Simulation summary

Within DFT (PBEsol), Ag4Pb (R-3m) is found to have an E_form of 0.1 eV/atom.

Within RPA@r²SCAN, tetragonal Ru2NiSi2 (I4mm) is found to have an E_form of -0.4 eV/atom.

monoclinic NiGa2P3 (Cm) was studied in SCAN, where its E_form equals -0.2 eV/atom.

Au3Sc3S3Te2Se (Cm) was studied in vdW-DF3-opt2 (remark: doubtful: it includes the strain energy of another functional's geometry), where its E_form equals -1.0 eV/atom.

tetragonal Au2InBS4 (I-4) was studied in DFT (PBEsol), where its E_form equals -0.2 eV/atom.

Within r2SCAN meta-GGA, NbNiPt (Pma2) is found to have an E_form of -0.3 eV/atom.

triclinic Bi2SbAsS6Se2 (P1) was studied in DFT-LDA (remark: doubtful: it includes the strain energy of another functional's geometry), where its E_form equals -0.1 eV/atom.

Measurements on WTe2 (Pmn21) find a formation enthalpy of -38 kJ/mol (single crystal, 298.15 K, fluorine combustion calorimetry). WTe2 (P63/mmc) was studied in r²SCAN+rVV10, where its E_form equals 0.0 eV/atom.

tetragonal Ta4HfW5 (P4/mmm) was studied in r2SCAN meta-GGA, where its E_form equals 0.0 eV/atom.

Within WC, MoRuCoSi3 (Pmm2) (remark: doubtful: it includes the strain energy of another functional's geometry) is found to have an E_form of -0.3 eV/atom.

rhombohedral Ca4Au4Si3Ge (R3) was studied in DFT-LDA, where its E_form equals -0.7 eV/atom.

Within r²SCAN+rVV10, orthorhombic TaReTe4 (Pmma) is found to have an E_form of -0.2 eV/atom.